Au on Al's site in wurtzite AlN (P63mc) (charge +1, spin 3/2, about C3v symmetry, nucleus: Al with 4 N at 1.87 to 1.89 Å, 3.17 Å from the atom with the most spin, mean of 6 alike) was studied in DFT-HSE06 (remark: the sign means little, as η is near 1), where its ²⁷Al quadrupolar coupling constant equals -3.04 MHz and its electric field gradient asymmetry parameter equals 0.90.
A substitutional Ca impurity at the Al site in α-Al2O3 (charge +1, spin 1, about C1 symmetry, nucleus: Al with 6 O at 1.80 to 2.05 Å, 2.0 Å from the atom with the most spin, mean of 2 alike) was studied in DD-PBE0 on HSE06 geometries, where its ²⁷Al quadrupolar coupling constant equals 5.26 MHz and its Voronoi spin population of the atom equals -0.008 electrons.